Calculated properties

PBEsol run on MnFe2 in Fmmm finished: density of states within about 0.2 eV of the Fermi energy = 1.166 states/eV per atom, average electron speed at the Fermi level = 3.106 10⁵ m/s, spin polarisation near the Fermi level = 44.08 %, maximum local spin moment = 2.056 Bohr magnetons
LDA run on trigonal Mn₆O in P3̄1m, -0.75% strain applied along the [112̄0] axis finished: density of states within about 0.2 eV of the Fermi energy = 1.141 states/eV per atom
PBEsol run on Zr2FeN in P63/mmc finished: density of states within about 0.2 eV of the Fermi energy = 0.472 states/eV per atom, spin polarisation near the Fermi level = -7.30 %, maximum local spin moment = 1.188 Bohr magnetons, orbital contribution to the magnetic moment of the most magnetic element = 0.020 Bohr magnetons, Hill-averaged shear modulus GH = 79.45 GPa, Young's modulus (Voigt–Reuss–Hill average) = 206.5 GPa
WC run on epsilon1-Cu3Ge in Pmmn finished: density of states within about 0.2 eV of the Fermi energy = 0.276 states/eV per atom